We ran HSE06 (relaxed in HSE06) on oxygen interstitial (O_i) in a-In-Ga-Zn-O with In:Ga:Zn = 3:1:1 (at a site where it rests at charge 0 as a peroxide ion, with O bonded to Zn at 2.00 Å, In at 2.19 Å, In at 2.21 Å, and O bonded to In at 2.33 Å, In at 2.42 Å, Zn at 2.50 Å, In at 2.55 Å, Fermi level at the conduction band minimum, against ½O2) (remark: a learned potential made the glass; not checked against measurements, and a related check on crystals missed; one site in one model) and found that its charged-state formation energy (q = 0) is 1.02 eV, its charged-state formation energy (q = -1) is 0.42 eV and its charged-state formation energy (q = -2) is -0.48 eV.